{"compound": "chlorinated m-HfO2(-111) (2.3 terminal Cl/nm², 6.9 bridging Cl/nm²)", "system": "reaction Cl* + MoF6 → F* + MoF5Cl, surface cell area 1.31 nm²", "method": "HSE06-D3(BJ)//r²SCAN+rVV10", "remark": "r2SCAN+rVV10 missed its lab check on barriers; includes the strain of a crowded layer; the saddle covers only part of the step", "activation energy from the adsorbed state [eV]": 0.89, "apparent barrier (transition state vs. separated reactants) [eV]": 0.48}
{"compound": "TiN(111) terminated by a full O overlayer where the next N plane would sit, with one H per three O", "system": "reaction O-H* + Ru(tmm)(CO)3 → O-Ru(CO)3(tmm·H)* (Ru(tmm)(CO)3 = tricarbonyl(trimethylenemethane)ruthenium) at a full inhibitor layer of 3-hexyne (bound by hexyne + H* → C6H11*; 3.1 per nm²), less one molecule per cell,, 10 Pa gas pressure, 1.62 nm² cell", "method": "transition-state theory on rev-vdW-DF2//r²SCAN+rVV10", "remark": "not checked against measurements; from a constrained structure, not a true saddle; the final products' energy is unknown; with estimated vibrations", "log10 of the net rate per site in s⁻¹ at 150 °C, ignoring competing reactions": -35.5, "log10 of the net rate per site in s⁻¹ at 250 °C, ignoring competing reactions": -28.8, "log10 of the net rate per site in s⁻¹ at 350 °C, ignoring competing reactions": -24.2}